* tetragonal PrNi₂B₂C in I4/mmm: PBE magnetic moment 0.3 μB per atom
* orthorhombic TbAl₄ in Imma, (001)-plane biaxial strain: -3%: r²SCAN+D3(BJ) magnetic moment 1.2 μB per atom
* trigonal CrSi₄NbN₆ in P3̄m1: LAK magnetic moment 0.4 μB per atom
* orthorhombic TbNi₄Si in Cmmm, (001)-plane biaxial strain: -0.5%: PBE magnetic moment 1.0 μB per atom
* NiGaAs in F-43m, on the lattice of NiSiAs: r2SCAN magnetic moment 0.0 μB per atom
* hexagonal EuAgBi in P6₃/mmc, (0001)-plane biaxial strain: +1%: PBE magnetic moment 2.3 μB per atom
* VCl2 in C2/m: HSE06 magnetic moment 0.0 μB per atom
* tetragonal Ca₃VO₄F in I4/mcm: r2SCAN magnetic moment 0.2 μB per atom
* cubic MnZn₃ in Pm3̄m, using the MnNi₃ cell parameters: PW91 magnetic moment 0.4 μB per atom
* SrLaFe2O6 in P4/mmm, spins alternating (001) planes: PBEsol magnetic moment 0.0 μB per atom
* Pd3Fe in R-3m: PBEsol magnetic moment 1.0 μB per atom [observed: Pd3Fe (Cu3Au type, Pm-3m): saturation moment per atom 1.06 μB (300 K)]
* monoclinic LiAg₃Ir₂O₆ in C2/m, uniaxial [010] strain of -1%: r2SCAN magnetic moment 0.2 μB per atom
* HfVSe₂Te₂, two-dimensional crystal, using the HfTaSe₂Te₂ cell parameters: PBE magnetic moment 0.2 μB per atom
* tetragonal FePt₂Ni₉ in P4/mmm, uniaxial [001] strain of -2%: PBE magnetic moment 0.8 μB per atom
* tetragonal Ba₂FeNbO₆ in P4/mmm, (110)-plane biaxial strain: -3%: PBEsol (remark: not the ground state) magnetic moment 0.4 μB per atom
* hexagonal AuNi₄In₃ in P6̄m2: LDA magnetic moment 0.2 μB per atom